DFT results

* Al<sub>3</sub>TaTi<sub>2</sub> (space group Cmmm), neutral missing Al atom (next to 4 Al, 4 Ta and 4 Ti), cell size N<sub>atoms</sub> = 36: HSE06 density of states within about 0.4 eV of the Fermi level 0.513 states/eV per atom
* Nb<sub>2</sub>PdSe<sub>6</sub> (space group C2/m), Sb atom occupying a Se lattice site (site 2 of 3), 1 out of 30: r2SCAN density of states within about 0.4 eV of the Fermi level 0.240 states/eV per atom
* LaPdZn<sub>11</sub> (space group P-1), Hg atom occupying a Zn lattice site (next to 1 Pd and 9 Zn), 1 out of 22: vdW-DF density of states within about 0.4 eV of the Fermi level 0.332 states/eV per atom
* Ba<sub>3</sub>OSc (space group Pm-3m): r2SCAN density of states within about 0.4 eV of the Fermi level 1.454 states/eV per atom, shear modulus (Hill average) 11.92 GPa, Young's modulus (Hill average) 31.22 GPa, elastic constant C11 34.12 GPa, elastic constant C12 24.02 GPa, elastic constant C44 20.91 GPa
* C<sub>2</sub>GeSiTa<sub>4</sub> (space group P-6m2), neutral missing C atom, cell size N<sub>atoms</sub> = 32: MGGAC density of states within about 0.4 eV of the Fermi level 0.383 states/eV per atom
* MnMoV<sub>2</sub> (space group P4/mmm), neutral missing Mo atom, cell size N<sub>atoms</sub> = 32: LDA density of states within about 0.4 eV of the Fermi level 0.777 states/eV per atom
* BaPdP (space group P213), neutral P interstitial, 24-atom cell: PBEsol density of states within about 0.4 eV of the Fermi level 0.415 states/eV per atom
* B2 VRu (space group Pm-3m): TASK density of states within about 0.4 eV of the Fermi level 1.544 states/eV per atom